Formula & Symmetry & Case & Functional & Calculated energy band gap [eV] \\
\hline
ScAlO$_3$ & #155 & under biaxial strain of -1.5% in the (10$\bar{1}$0) plane & LAK & 5.10 \\